atomic sulfur on W(110), S at 1.8 at./nm², strongest binding site by rev-vdW-DF2 (remark: this method missed its lab check on pure metals) -> ΔE_S = E(S*) − E(*) − [E(H₂S, gas) − E(H₂, gas)] -3.16 eV
clean (100) facet of TiN, ordered monolayer of the carboxylic acid C7H5F9O2 (R-COOH → RCOO* + ½ H2, R = 1H,1H,2H,2H-perfluorohexyl), 2.8 molecules/nm², 1 per cell by rev-vdW-DF2 (remark: not checked against measurements) -> grafting energy per molecule from the vapour onto the ungrafted surface (favourable when negative) -2.57 eV, ΔE_rxn per unit area (vs uncoated surface + gas, negative if exothermic) -7.2 eV/nm², substrate work function before coating 3.20 eV
Al on free-standing pristine 1L 1H-WSe₂ under +6% biaxial strain (tensile) by rev-vdW-DF2 on r²SCAN+rVV10 geometries (remark: the same calculation in r2SCAN+rVV10 missed its lab check; at its deepest site the atom has taken the place of one W, which it pushed off) -> binding strength at the deepest site, measured from the isolated atom (positive if bound) 2.15 eV
α-cristobalite SiO₂(101) at a hydroxyl coverage of 4.9 nm⁻² (one OH per silanol Si), reaction O-SiCl3* + H2O2 → O-SiCl2(OOH)* + HCl (co-reactant's ligand exchange; following O-H* + SiCl4 → O-SiCl3* + HCl; the grafted Si is bonded to one O of the surface), slab area 1.63 nm² per cell by HSE06-D3(BJ)//r²SCAN+rVV10 with a CCSD(T) cluster correction (remark: not checked against measurements) -> reactant Ead (negative for exothermic adsorption) -0.59 eV, reaction energy with reactants and products at infinite separation -0.07 eV, relative energy of the adsorbed product state before desorption (separated reactants = 0) -0.50 eV, energy cost of releasing the product molecule from the surface into the gas phase 0.43 eV
amorphous InZnO_x (In/Zn = 1/3), O atom (bonded to 1 In and 3 Zn; 2.42 Å from the defect) at interstitial H (charge -1; as H on metal; nearest metals Zn at 1.6 Å, Zn at 1.7 Å, Zn at 2.0 Å, Zn at 2.6 Å and Zn at 3.4 Å) by HSE06 on r²SCAN geometries (remark: such values missed their lab check; a learned potential made the glass; usually not the lowest form at this charge) -> ¹⁷O quadrupolar coupling constant C_Q 2.52 MHz
C diffusion along the coincidence interface of Ru(0001) with Ta-terminated WC-type TaN(0001), matched at 16:13 surface cells, rotated by 13.9°, TaN strained by 2.2% and 2.2% by RPBE (remark: the same calculation in r2SCAN missed its lab check; an idealized interface) -> activation energy for migration of interstitial C along [2-1-10] 2.62 eV, activation energy for migration of interstitial C along [01-10] 2.62 eV
reaction IrO(EtCp)* → Ir(EtCp)* + O* on Ir(111) by harmonic transition-state theory on rev-vdW-DF2 (remark: this method missed its lab check on barriers; an adsorbate's ring lies on the surface, and has nearly left its metal) -> log10 k_fwd (s⁻¹) at 200 °C 8.4, log10 k_fwd (s⁻¹) at 300 °C 9.4, log10 k_fwd (s⁻¹) at 400 °C 10.1
bare Pnma-NiSi(010) (shortest cell edge along b), Al atom (bonded to C and 2 Cl, and to Si of the surface) of intact adsorbed AlMeCl2, coverage 0.89 × 10¹⁴ cm⁻² by r²SCAN ΔSCF on r²SCAN+rVV10 geometries (remark: its lab check passed, but had no case like this; the thin slab distorts; the surface is metastable, as it has a lower form; its calibration, in a metal, may not carry over; at best metastable, as a reacted form is lower) -> Al 2p3/2 core-level binding energy (CLBE, Fermi-level reference, aligned to one measured peak) 73.53 eV
first intermediate in the aqueous cleavage of the Si-N bond of Si(NHSiH3)2(NH2)-NHSiH3 (a cluster model of silicon nitride) by F⁻ with NH4⁺, 3 further explicit waters, etchant at 1 mol/L, its parts already together, associative path; at this point: adduct by B3LYP-D4/C-PCM -> d(Si–N) for the bond to the leaving group 1.742 Å, Si–F distance to the incoming group 1.748 Å, ∠(new bond, bond to LG) 90 °
clean (0001) surface of β-Si₃N₄, C atom (in C8H12Pt; bonded to 3 C) of reacted Pt(MeCp)Me3 (split into C9H15Pt (on N and Si) and H (on N)), coverage 0.67 × 10¹⁴ cm⁻² by r²SCAN ΔSCF on r²SCAN+rVV10 geometries (remark: not checked against measurements; the surface is metastable, as it has a lower form; other products may be lower; less sure, as electrons probably drifted into a level that the hole pulls down) -> core-level C 1s binding-energy shift (relative to C bonded to 3 C and Pt in gaseous Pt(MeCp)Me3) 0.06 eV, final-state (screening) part of the C 1s shift (relative to C bonded to 3 C and Pt in gaseous Pt(MeCp)Me3) -1.21 eV
4H-silicon carbide, C interstitial paired with substitutional Ti on the Si site, 4H polytype, charge +1, spin 1/2, on the quasi-cubic site of Si, about Cs symmetry, nucleus: C with 1 C at 1.29 Å, 2 Si at 1.89 Å and 1 Ti at 2.31 Å, with the most spin by r²SCAN on HSE06 geometries (remark: this charge is never the stable one; in a test radical the isotropic part was over 25% off the all-electron value) -> carbon-13 contact hyperfine coupling 51.3 MHz, ¹³C anisotropic hyperfine parameter b (A∥ = a + 2b) 28.7 MHz
amorphous oxide with a metal composition of In:Ga:Zn = 1:1:4, O atom (bonded to 4 Zn; 3.11 Å from the defect) at an O vacancy with one H 3.4 Å away (charge -1; as H on metal; the missing O was bonded to 1 Ga and 2 Zn; the metals nearest to the vacant site are Zn at 1.6 Å, Zn at 1.7 Å, Zn at 2.1 Å, Zn at 2.2 Å and Zn at 3.3 Å) by HSE06 on r²SCAN geometries (remark: such values missed their lab check; a learned potential made the glass; it may ionize in a larger cell; metals trap two of the electrons, and in HSE06 such forms are almost never as stable as charge +1; includes a lasting rearrangement of the glass) -> ¹⁷O quadrupolar coupling constant C_Q 3.42 MHz
pristine Ru(0001) slab, band of the in-plane vibration of H bonded to three Ru (the lower in wavenumber of 2 such; 3 modes per cell) at the reacting site after the step SiH3* → SiH2* + H* (earlier: SiH4 dissociates at its bond to H), supercell cross-section 1.0 nm² by rev-vdW-DF2 (remark: not checked against measurements; other bonds also changed, which the equation doesn't show; the product may have lower forms) -> integrated IR absorption intensity per cell, polarised along the surface normal 0.0 km/mol
nickel disilicide (NiSi₂) (Fm-3m), Mn in solid solution, chemical-potential range limited by precipitation of the pure elements or by vacancies forming spontaneously, without other compounds as competing phases by r2SCAN (remark: not checked against measurements) -> equilibrium activation energy for diffusion by the interstitial mechanism, relative to its most stable site (Ni-rich limit) 5.07 eV, equilibrium activation energy for diffusion by the interstitial mechanism, relative to its most stable site (Si-rich limit) 5.40 eV
Si(100)-(2×1), with one H on each dimer atom, after adding 5.1 HCl per nm², one impact of a neutral 25 eV Ar atom, incidence normal to the surface, impact site 0.1 Å from the uppermost Si atom, passing 1.65 Å from Cl sitting 1.1 Å above the top and 0.10 Å from Si sitting at the top, target at 0 K, depths relative to the host's topmost atom, positive down by r²SCAN molecular dynamics (remark: one trajectory, not a mean) -> instantaneous depth of the bombarding particle 1.2 fs into the trajectory -4.34 Å, instantaneous depth of the bombarding particle 7.1 fs into the trajectory -3.69 Å, instantaneous depth of the bombarding particle 13 fs into the trajectory -3.05 Å, instantaneous depth of the bombarding particle 19 fs into the trajectory -2.42 Å, instantaneous depth of the bombarding particle 26.9 fs into the trajectory -1.74 Å, instantaneous depth of the bombarding particle 31.5 fs into the trajectory -1.48 Å
CH₃OH* → CH₂OH* + H* over Mo(110) carrying 1.1 PhMe/nm², cell cross-section 1.75 nm^2 by optB88-vdW//rev-vdW-DF2 (remark: the same calculation in rev-vdW-DF2 missed its lab check on clean surfaces' barriers) -> transition-state energy relative to the adsorbed reactant 0.78 eV, activation energy of the reverse reaction from the separately adsorbed products 1.06 eV
gaseous GeMeEt, name: ethyl(methyl)germanium by binary-encounter-Bethe (BEB) theory on G0W0 levels//ωB97X-D3(BJ) (remark: not checked against measurements) -> total ionisation cross section σ_ion for 10 eV electrons 0.498 Å², total ionisation cross section σ_ion for 12 eV electrons 1.31 Å², total ionisation cross section σ_ion for 15 eV electrons 2.85 Å², total ionisation cross section σ_ion for 20 eV electrons 6.12 Å², total ionisation cross section σ_ion for 30 eV electrons 10.4 Å², total ionisation cross section σ_ion for 50 eV electrons 13.4 Å²
polar orthorhombic HfO₂ (space group Pca2_1) with 12.5% of the cations replaced by Y and 6.25% by Mo, cell and ions relaxed to zero stress, single Hf₂₆Y₄Mo₂O₆₄ SQS cell, single-domain state, 1 along the long axis, 3 along P measured from the fluorite phase by r²SCAN+rVV10 (remark: not checked against measurements) -> elastic stiffness C11 325 GPa, elastic stiffness C22 367 GPa, elastic stiffness C33 368 GPa, elastic stiffness C23 120 GPa, elastic stiffness C13 96 GPa, elastic stiffness C12 124 GPa
amorphous oxide with a metal composition of In:Ga:Zn = 4:1:1, In atom (bonded to 6 O at 2.12 to 2.41 Å), sample 7, generated by quenching, no defect introduced by r²SCAN with semicore states (remark: such values missed their lab check, which had only other elements; a learned potential made the glass) -> C_Q(¹¹⁵In) 145 MHz
germanium-I, interstitial Zn atom, at the measured lattice, charge +1, spin 1/2, about Td symmetry, nucleus: Ge with 4 Ge at 2.44 to 2.45 Å, 4.71 Å from the atom with the most spin, mean of 12 alike by r²SCAN on HSE06 geometries (remark: probably depends on the cell's size) -> net spin within the atom's Voronoi cell 0.009 electrons
monoclinic hafnia, interstitial Cu atom paired with substitutional Mg on the Hf site, charge state -3 by r2SCAN -> Bader charge of one O atom 1.6 Å from the defect center -1.31 e, Bader charge of one O atom 1.7 Å from the defect center -1.32 e, Bader charge of one O atom 2.4 Å from the defect center -1.32 e, Bader charge of one O atom 2.5 Å from the defect center -1.39 e, Bader charge of one O atom 2.9 Å from the defect center -1.35 e, q_Bader(O) averaged over 2 atoms 3.1 Å from the defect center -1.37 e
molybdenum disilicide (MoSi₂) (P6₂22), C40-type, [2-1-10] tensile loading, transverse and shear stresses relaxed by r2SCAN (remark: treated as a metal, though r2SCAN gives it a small gap) -> minimum eigenvalue of the acoustic tensor at 15% tensile strain 28.1 GPa
sinoite (disilicon dinitride oxide), S interstitial migration, path: the lowest for long-range travel along one line, charge 0 by PBEsol (remark: a rival form or path lies close; not checked against measurements) -> ΔP_min, lowest principal value of the transition-state elastic dipole tensor less the orientational average of the ground-state one (P > 0 for expansion) 2.1 eV, middle principal value of the elastic dipole difference between the transition state and the orientational average of the ground state, positive for expansion 4.2 eV, highest principal value of the activation elastic dipole tensor (saddle point minus orientation-averaged ground state, positive for expansion) 22.9 eV
Al₂SiO₅ glass, reaction Al-O + H2 → Al-H + H-O of one molecule with one Al-O bond, at the bond giving the lowest saddle point located by r²SCAN on r²SCAN+rVV10 geometries (remark: barely checked against measurements; a learned potential made the glass; probably about 0.2 eV too low, to judge by coupled cluster on molecules; the search is unsure in glasses with a metal) -> activation energy relative to the molecule's lowest-energy state next to the bond 0.83 eV